Q: What does DFT (PBEsol) give for a (110) slab of Mo$_{2}$IrB$_{2}$ [Pnnm]?
A: The surface energy is 3.24 J/m².

Task: estimate the r2SCAN+rVV10 result for a (310) slab of MgCd$_{4}$Se$_{5}$ [I$\bar{4}$].
Answer: surface energy 0.63 J/m²

Q: What does r2SCAN meta-GGA give for the (001) surface of Cu9Au2Ge [P4/mmm]?
A: The surface energy is 1.42 J/m².

Q: What does r2SCAN meta-GGA give for a (110) slab of Sr$_{2}$Bi$_{3}$ [Pnna]?
A: The surface energy is 0.39 J/m².

Task: estimate the r2SCAN meta-GGA result for the (110) surface of Nb2MoSi [P42/nbc].
Answer: surface energy 2.34 J/m²

Task: estimate the r2SCAN meta-GGA result for a (101) slab of Ga$_{24}$TiGe$_{5}$O$_{48}$ [P2/m].
Answer: surface energy 0.89 J/m²

Task: estimate the r2SCAN meta-GGA result for a (001) slab of SrLa$_{4}$Pt$_{4}$ [I4/m].
Answer: surface energy 0.64 J/m²

Task: estimate the r2SCAN+rVV10 result for a (110) slab of Tb$_{3}$Se$_{4}$ [I$\bar{4}$3d].
Answer: surface energy 0.78 J/m²

Q: What does r2SCAN meta-GGA give for the (100) surface of GdAlF6 [Fm-3m]?
A: The surface energy is 0.74 J/m².

Task: estimate the r2SCAN meta-GGA result for a (101) slab of In$_{3}$GaP$_{4}$ [I$\bar{4}$2m].
Answer: surface energy 0.98 J/m²

Task: estimate the r2SCAN meta-GGA result for a (010) slab of La$_{5}$In$_{2}$ [C2/c].
Answer: surface energy 0.77 J/m²

Q: What does r2SCAN meta-GGA give for a (103) slab of PrMn$_{2}$Ge$_{2}$ [I4/mmm]?
A: The surface energy is 1.03 J/m².

Q: What does r2SCAN+rVV10 give for a (10$\bar{1}$1) slab of Rh$_{3}$Cu$_{2}$Sb [P$\bar{3}$m1]?
A: The surface energy is 2.19 J/m².

Task: estimate the r2SCAN meta-GGA result for a (510) slab of Zr$_{3}$P [P4$_{2}$/n].
Answer: surface energy 1.91 J/m²

Task: estimate the r2SCAN meta-GGA result for the (100) surface of MgZn7Sn8As16 [I-4].
Answer: surface energy 0.67 J/m²

Q: What does r2SCAN meta-GGA give for the (112) surface of SmIr3P [I4mm]?
A: The surface energy is 1.63 J/m².